{"compound": "NaCdF₃", "space_group": "Pm3̄m", "method": "PET-MAD-S 1.6+D3(BJ) (machine-learned potential)", "remark": "without LO-TO splitting", "top optical phonon [cm⁻¹]": 492}
{"compound": "Mn3Al2Sn", "space_group": "Cmmm", "method": "PBEsol", "bulk modulus [GPa]": 136}
{"compound": "Ge₃Bi₄", "space_group": "P4̄3m", "system": "external pressure of 2 GPa", "method": "r2SCAN", "computed band gap [eV]": 0.0}
{"compound": "B₅P₂BiSb₂", "space_group": "R3m", "method": "PET-OMat-S (machine-learned potential)", "shear modulus (Hill average) [GPa]": 84.01, "Young's modulus (Hill average) [GPa]": 200.7, "elastic constant C11 [GPa]": 224.4, "elastic constant C12 [GPa]": 52.58, "elastic constant C13 [GPa]": 43.61, "elastic constant C33 [GPa]": 258.0}